- YAgMgTe3 in R3m: r2SCAN crystal density 5.13 g/cm3, decomposition energy ΔEd (compound minus competing phases) 21 meV/atom, crystal binding energy relative to isolated atoms 3.65 eV per atom
- Hf3(BO3)4 in I-43d, #220: HSE06 theoretical minimum direct band gap 6.76 eV
- TaCu3Po4 in P-43m, temperature: 300: r2SCAN r2SCAN Boltzmann-transport lattice thermal conductivity κl along the best-conducting direction at 300 K 3.06 W m-1 K-1, r2SCAN-BTE orientationally averaged lattice thermal conductivity at 300 K in the isotopically pure limit 3.07 W m-1 K-1, r2SCAN BTE 4ph share of heat-carrying phonon scattering at T = 300 K 11.0 %, mean free path above which phonons carry half of the heat at 300 K (Boltzmann transport, r²SCAN) 64.4 nm, r2SCAN-BTE κl ∥ a at 300 K 3.06 W m-1 K-1, component of the lattice thermal conductivity tensor along b at 300 K (DFT-r2SCAN, BTE) 3.06 W m-1 K-1
- monoclinic strontium chromate(VI): r2SCAN crystal density 3.94 g/cm3, decomposition energy ΔEd (compound minus competing phases) -164 meV/atom, crystal binding energy relative to isolated atoms 5.33 eV per atom [experimental value: density 3.895 g/cm³ (monoclinic, 288 K)]
- rock-salt indium(III) antimonide in Fm-3m, #225: r2SCAN+rVV10 ΔHf -0.06 eV per atom [experimental value: InSb (F-43m): formation enthalpy -7.44 kcal/mol (298 K)]
- NaCoRh2O5 in Cmcm, #63: r2SCAN+U ΔHf -1.21 eV per atom
- Cs2Sr2BiAsO6 in P21: r2SCAN theoretical Eg 3.54 eV
- Au3AsS3 in P-43m, #215: r2SCAN+rVV10 bulk modulus 22 GPa
- ordered WTe0.5Se1.5 in P-6m2, #187: r2SCAN with independent particles and HSE06's gap, where absorption reaches 1 per μm (remark: by direct transitions alone, 0.41 eV above the indirect gap) absorption onset (α = 1 μm⁻¹) 1.92 eV
- LaPt in Cmcm, #63: r2SCAN ΔHf -1.27 eV per atom [experimental value: formation enthalpy -199 kJ/mol (298 K, high temperature calorimetry)]
- Lu5Sn3O in P6_3/mcm, #193: r2SCAN+rVV10 ΔHf -1.35 eV per atom
- In2TeO5 in P-1, #2: r2SCAN+rVV10 crystal density 6.02 g/cm3, crystal binding energy relative to isolated atoms 4.30 eV per atom
- Ta3C2S2 in R-3m, (0001) surface: r2SCAN+rVV10 vacuum work function 6.00 eV
- Li2Ni19Si6O32 in R3m, #160: r2SCAN crystal density 5.54 g/cm3, decomposition energy ΔEd (compound minus competing phases) 17 meV/atom, crystal binding energy relative to isolated atoms 5.35 eV per atom
- HfTiNi2Ge2 in P-4m2, #115: r2SCAN bulk modulus 157 GPa
- AuBSe2 in Pna2_1, #33: HSE06 (remark: without LO-TO splitting) highest-frequency Γ mode without LO–TO splitting 621 cm⁻¹
- Y2InSbO7 in Imma, #74: r2SCAN magnetic moment per atom 0.00 μB/atom
- cubic titanium trialuminide: G₀W₀@r2SCAN G0W0 electron lifetime at 2 eV 4.0 fs, electron inelastic mean free path λ at 2 eV in the G0W0 approximation 2.3 nm, electron inelastic mean free path λ at 5 eV in the G0W0 approximation 1.0 nm, hot-hole lifetime at 2 eV (G0W0) 7.3 fs, inelastic mean free path (IMFP) of 2 eV holes from G₀W₀ 4.8 nm
- Hf2TaPt6 in P4/mmm, #123, (100) surface: r2SCAN surface energy σ 2.34 J/m2
- Rb5PdO2Te in P4/mmm, #123, (102) surface: r2SCAN+rVV10 (remark: perhaps lowered by a distortion) surface energy σ 0.40 J/m2
- ordered CdAs0.25P0.75 in P2_1, #4, (100) surface: r2SCAN+rVV10 surface energy σ 0.72 J/m2
- GaAl4As5 in P21, temperature: 300: HSE06 phonon thermal conductivity in the direction of highest conductivity at 300 K from HSE06 Boltzmann transport calculations 41.09 W m-1 K-1, mean lattice contribution to the thermal conductivity at 300 K with all elements monoisotopic (Boltzmann equation, HSE06) 38.53 W m-1 K-1, 4ph share of the total scattering rate of heat-carrying phonons at 300 K (HSE06 phonon BTE) 10.0 %, MFP below which phonons contribute 50% of κ_lat at 300 K (HSE06, BTE) 412.7 nm, BTE-calculated a-axis lattice thermal conductivity κL at T = 300 K at the HSE06 level 36.90 W m-1 K-1, phononic thermal conductivity κph parallel to the crystallographic b axis at 300 K from the BTE at the HSE06 level 41.09 W m-1 K-1
- SiAs12O20 in I-4: HSEsol theoretical minimum direct band gap 4.79 eV, crystal density 3.58 g/cm3, decomposition energy ΔEd (compound minus competing phases) 35 meV/atom
- InAl2BiSb2 in P3m1: HSE06 ν of the strongest IR band at the HSE06 level 297 cm⁻¹, IR intensity of the strongest mode (HSE06) 603 km/mol per formula unit, total IR intensity per unit volume (HSE06) 6.11 km/mol per Å³, fraction of the total IR intensity in the strongest line (HSE06) 51 %, HSE06 maximum zone-center phonon frequency without the non-analytical term correction 315 cm⁻¹